First-principles data

1. MgZn2S3 (P3m1), (11-20) slab, thickness t = 5.8 Å: DFT (PBEsol) ionisation energy 6.02 eV
2. anatase-type zirconia (I41/amd), (110) slab, thickness t = 4.2 Å: DFT (PBE) ionisation energy 5.26 eV
3. Al5P2As3 (I-4m2), (100) surface, 4.0 Å film: hybrid DFT (HSE06) ionisation energy 6.23 eV
4. chalcopyrite CdSnAs2 (I-42d), (110) surface, 6.5 Å film: DFT (r2SCAN) ionisation energy 5.21 eV
5. As2Si3O9 (P63/m), nanosheet, 1 monolayer: DFT (LDA) ionisation energy 6.76 eV
6. M'-yttrium tantalate (P2/c), (010) slab, thickness t = 16.6 Å: DFT (LDA) ionisation energy 7.74 eV
7. ordered Hf0.5Zr0.5Se2 (P21/m), (010) slab, thickness t = 4.0 Å: DFT (r2SCAN) ionisation energy 6.24 eV
8. PbSbO2Br (I4mm), (100) slab, thickness t = 3.9 Å: RPBE ionisation energy 5.53 eV
9. KNaTe (Pnma), (001) slab, thickness t = 4.7 Å: PBE+D4 ionisation energy 3.22 eV
10. ordered GeAs0.5P0.5 (Cm), nanosheet, 1 monolayer: PBE+D3(BJ) (remark: doubtful) ionisation energy 5.29 eV
11. magnesium antimonate (P42/mnm), (100) slab, thickness t = 9.4 Å: DFT (r2SCAN) ionisation energy 8.58 eV
12. Ga3P2As (I-4m2), (100) surface, 7.7 Å film: PW91 ionisation energy 5.10 eV
13. NaCl-type lithium fluoride, (001) slab, thickness t = 17.6 Å: MS2 ionisation energy 7.88 eV [measured: LiF (Fm-3m): ionisation energy = 12 eV (approximate value, top of F 2p valence band)]
14. Mg4PBr5 (P-62m), (10-10) surface, 13.6 Å film: DFT (PBE) ionisation energy 5.62 eV
15. K2HCl (R-3m), (11-20) slab, thickness t = 6.4 Å: DFT (PBE) ionisation energy 3.88 eV
16. hafnium germanate (I-4m2), (100) slab, thickness t = 7.7 Å: DFT (LDA) ionisation energy 7.02 eV